Computed values

DFT-r2SCAN run on dinickel silicide (Ni2Si) (space group Pnma), gallium diffusion via vacancies, Ni-site species + V_Ni pair, cell setting with b < a < c finished: Bader charge on Ga at the saddle point = 0.36 e, m_Ga at the TS = 0 μ_B, saddle-point relaxation volume = 4.2 Å^3, shortest Ga–Si separation in the transition-state geometry = 2.43 Å, shortest Ga–Ni separation in the transition-state geometry = 2.48 Å
r2SCAN+rVV10 run on amorphous In2O3, one H2 molecule, at one cell's bottleneck, in a ring of 3 In and 3 O atoms, centred 1.84 Å from the nearest atom of the undisturbed glass, closest contact H to O 1.87 Å (remark: a learned potential made the glass; for the intact gas, which may also react with the glass; a lower path may be missing) finished: distance covered in the barrier-crossing hop = 3.0 Å, maximum net displacement of a glass atom in the jump over the barrier = 0.3 Å, ETS − E(shallower site) for that single hop at coarser settings = 0.66 eV, Em of that single hop from its lower-energy site (coarser settings) = 1.14 eV
DFT-r2SCAN run on silver (Ag) (space group Fm-3m), copper diffusion via vacancies, on the Ag sublattice, in a pair with one Ag vacancy (remark: this method missed its lab check on differences between solutes) finished: activation energy of diffusion with equilibrium vacancies = 1.44 eV, extrinsic diffusion activation energy (fixed vacancy concentration) = 0.60 eV
rev-vdW-DF2 run on HCHO(ads) → HCO(ads) + H(ads) on Mo(110) at a CH2CHCHCH2 precoverage of 1.8 nm⁻², surface cell area 1.12 nm² (remark: this method missed its lab check on clean surfaces' barriers; the layer has a lower arrangement that the search missed) finished: Ea from the adsorbed reactant = 0.40 eV, activation energy of the reverse reaction from the separately adsorbed products = 0.97 eV, difference in gas-referenced transition-state energy between the covered and clean surfaces (covered − clean) = -0.06 eV
RPBE//r2SCAN+rVV10 run on ZnF2(110), ligand transfer F* + CCl4 → Cl* + CFCl3, which hands Cl to a top Zn atom (originally bonded to 5 F), 1.65 nm² cell (remark: r2SCAN+rVV10 missed its lab check on barriers; the saddle may be that of another motion) finished: activation barrier relative to the adsorbed state = 0.83 eV, TS energy relative to separated reactants = 1.22 eV, reverse barrier from the adsorbed products = 1.19 eV, max_(i<j) (Ej − Ei) along the reaction path, including desorption = 1.22 eV
DFT-HSE06 run on zircon (ZrSiO4), silicon vacancy (V_Si), total magnetic moment 1 μB for q = -1 and 0 μB for q = -2, metastable configuration at q = -2 (remark: one charge is never the lowest (negative U); one vibration describes it poorly; such values missed their lab check) finished: HR factor, q = -1, starting at the q = -2 geometry = 84, effective vibrational quantum ħΩ at charge -1 along the generalized coordinate Q between charge states -1 and -2 = 23 meV, HR factor, q = -2, starting at the q = -1 geometry = 52, effective vibrational quantum ħΩ at charge -2 along the generalized coordinate Q between charge states -1 and -2 = 29 meV, PL FWHM (0 K, electron capture, initial charge -1) = 0.48 eV, emission FWHM at 0 K for hole capture in charge state -2 = 0.53 eV
r2SCAN+rVV10 run on amorphous HfAl2O5 network, one N2 molecule, most stable site in a single supercell, center 2.13 Å from the nearest unperturbed host atom, shortest guest–host distance d(N–Al) = 2.20 Å, static (remark: a learned potential made the glass; bonds of the glass change; for the intact gas, which may also react with the glass) finished: highest harmonic vibrational wavenumber of the guest in the rigid glass = 2520 cm⁻¹, 2nd highest guest harmonic frequency in the frozen-host approximation = 390 cm⁻¹, rigid-host harmonic frequency ω of guest mode 3 (in descending order of frequency) = 370 cm⁻¹, 4th highest harmonic eigenfrequency of the guest with the glass immobilised = 330 cm⁻¹, 5th highest harmonic eigenfrequency of the guest with the glass immobilised = 260 cm⁻¹, 6th highest harmonic eigenfrequency of the guest with the glass immobilised = 160 cm⁻¹
r2SCAN ΔSCF on r2SCAN+rVV10 geometries run on fluorinated wurtzite ZnO(10-10) with 11.9 F per nm², F atom (bonded to 2 Zn of the surface) of reacted XeF2 (split into FXe (on O) and F (on Zn)), adsorbed at a surface density of 0.75 × 10¹⁴ per cm² (remark: its lab check passed, but had no case like this; the surface is metastable, as it has a lower form; other products may be lower) finished: BE(F 1s) relative to E_vac of the surface prior to adsorption (single-line experimental calibration) = 690.76 eV